DFT results

Calculations on SnPd$_{6}$Ta (P4/mmm) with r2SCAN yield a shear modulus μ of 75.0 GPa, an E of 198 GPa, a Poisson ratio of 0.32, a ρ$_{calc}$ of 12.5 g cm⁻³, a bulk modulus (K) of 188 GPa and a universal elastic anisotropy (A$_{U}$) of 0.24. Calculations on CrMoW$_{6}$ (P4/mmm) with r2SCAN yield a shear modulus μ of 148 GPa, an E of 382 GPa, a Poisson ratio of 0.29, a ρ$_{calc}$ of 16.9 g cm⁻³, a bulk modulus (K) of 305 GPa and a universal elastic anisotropy (A$_{U}$) of 0.07. Calculations on Zr2Mn3Fe (C2) with r2SCAN yield a shear modulus μ of 62.5 GPa, an E of 152 GPa, a Poisson ratio of 0.21, a ρ$_{calc}$ of 7.02 g cm⁻³, a bulk modulus (K) of 88.5 GPa and a universal elastic anisotropy (A$_{U}$) of 0.17. Calculations on Al$_{2}$Mo$_{3}$Nb$_{3}$ (R32) with r2SCAN yield a shear modulus μ of 92.4 GPa, an E of 240 GPa, a Poisson ratio of 0.30, a ρ$_{calc}$ of 7.94 g cm⁻³, a bulk modulus (K) of 199 GPa and a universal elastic anisotropy (A$_{U}$) of 0.31. With r2SCAN, we obtain for Ca$_{2}$Al$_{3}$O$_{8}$H$_{3}$ (Cmce) a shear modulus μ of 46.1 GPa, an E of 119 GPa, a Poisson ratio of 0.29, a ρ$_{calc}$ of 2.76 g cm⁻³, a bulk modulus (K) of 93.2 GPa and a universal elastic anisotropy (A$_{U}$) of 0.12. As measured, it has a density of 2.74 g/cm³ (single crystal, X-ray density, X-ray diffraction). With r2SCAN+rVV10, we obtain for MgLu$_{2}$Se$_{4}$ (Fd-3m) a shear modulus μ of 22.4 GPa, an E of 60.0 GPa, a Poisson ratio of 0.34, a ρ$_{calc}$ of 6.18 g cm⁻³, a bulk modulus (K) of 61.2 GPa and a universal elastic anisotropy (A$_{U}$) of 0.71. With r2SCAN, we obtain for uranyl molybdate (P2$_{1}$/c) a shear modulus μ of 19.4 GPa, an E of 43.0 GPa, a Poisson ratio of 0.11, a ρ$_{calc}$ of 5.37 g cm⁻³, a bulk modulus (K) of 13.2 GPa and a universal elastic anisotropy (A$_{U}$) of 3.0. Calculations on Al$_{3}$Ga$_{2}$PtSc$_{3}$ (P-62m) with r2SCAN yield a shear modulus μ of 82.2 GPa, an E of 197 GPa, a Poisson ratio of 0.20, a ρ$_{calc}$ of 5.76 g cm⁻³, a bulk modulus (K) of 110 GPa and a universal elastic anisotropy (A$_{U}$) of 0.15. Calculations on CrSr$_{2}$NaF$_{8}$ (P2$_{1}$/c) with r2SCAN+U yield a shear modulus μ of 27.1 GPa, an E of 69.7 GPa, a Poisson ratio of 0.29, a ρ$_{calc}$ of 4.03 g cm⁻³, a bulk modulus (K) of 51.7 GPa and a universal elastic anisotropy (A$_{U}$) of 1.1. Calculations on Rh$_{2}$NiTe$_{4}$ (C2/m) with r2SCAN yield a shear modulus μ of 37.4 GPa, an E of 96.4 GPa, a Poisson ratio of 0.29, a ρ$_{calc}$ of 8.48 g cm⁻³, a bulk modulus (K) of 74.6 GPa and a universal elastic anisotropy (A$_{U}$) of 0.53. With r2SCAN, we obtain for Al$_{4}$ZnAu$_{3}$Ca$_{2}$ (P-4m2) a shear modulus μ of 26.5 GPa, an E of 72.1 GPa, a Poisson ratio of 0.36, a ρ$_{calc}$ of 7.06 g cm⁻³, a bulk modulus (K) of 83.9 GPa and a universal elastic anisotropy (A$_{U}$) of 0.25. With r2SCAN, we obtain for ZnMnSc$_{2}$ (P4/mmm) a shear modulus μ of 38.6 GPa, an E of 98.0 GPa, a Poisson ratio of 0.27, a ρ$_{calc}$ of 4.60 g cm⁻³, a bulk modulus (K) of 71.0 GPa and a universal elastic anisotropy (A$_{U}$) of 2.0. Calculations on GaPtS (P2$_{1}$) with r2SCAN yield a shear modulus μ of 65.7 GPa, an E of 168 GPa, a Poisson ratio of 0.28, a ρ$_{calc}$ of 9.49 g cm⁻³, a bulk modulus (K) of 126 GPa and a universal elastic anisotropy (A$_{U}$) of 0.32. With r2SCAN+rVV10, we obtain for C$_{9}$H$_{10}$NO$_{12}$Pr (P-1) a shear modulus μ of 15.9 GPa, an E of 41.2 GPa, a Poisson ratio of 0.29, a ρ$_{calc}$ of 2.50 g cm⁻³, a bulk modulus (K) of 28.8 GPa and a universal elastic anisotropy (A$_{U}$) of 4.1. With r2SCAN, we obtain for CoBaGe$_{2}$ (Cmcm) a shear modulus μ of 34.2 GPa, an E of 85.6 GPa, a Poisson ratio of 0.25, a ρ$_{calc}$ of 6.32 g cm⁻³, a bulk modulus (K) of 55.8 GPa and a universal elastic anisotropy (A$_{U}$) of 0.57. Calculations on Ga$_{3}$Au$_{4}$YSr$_{2}$ (P-4m2) with r2SCAN yield a shear modulus μ of 21.7 GPa, an E of 59.1 GPa, a Poisson ratio of 0.36, a ρ$_{calc}$ of 9.08 g cm⁻³, a bulk modulus (K) of 70.6 GPa and a universal elastic anisotropy (A$_{U}$) of 0.36.